Computed values

BeO [F-43m, no. 216]
functional: r²SCAN
formation energy from the elements: -2.96 eV atom⁻¹
measured: BeO (P63mc): formation enthalpy = -611 kJ/mol (298 K)

D019 ZrNi3 [P63/mmc, no. 194]
functional: r²SCAN
formation energy from the elements: -0.44 eV atom⁻¹

ZrTi3Ta16N24 [P312, no. 149]
functional: r²SCAN
formation energy from the elements: -1.47 eV atom⁻¹

Na3Bi4O4Cl7 [I4/mmm, no. 139]
functional: r2SCAN+rVV10
formation energy from the elements: -1.70 eV atom⁻¹

Rb3ReO5 [P21/c]
functional: r2SCAN0
formation energy from the elements: -1.86 eV atom⁻¹

Mg6GaGe2 [P-62m, no. 189]
functional: r²SCAN
formation energy from the elements: -0.20 eV atom⁻¹

Ba3GaN3 [P21/c, no. 14]
functional: r²SCAN
formation energy from the elements: -0.64 eV atom⁻¹

Ta3W2Al [P4/mmm, no. 123]
functional: r²SCAN
formation energy from the elements: -0.16 eV atom⁻¹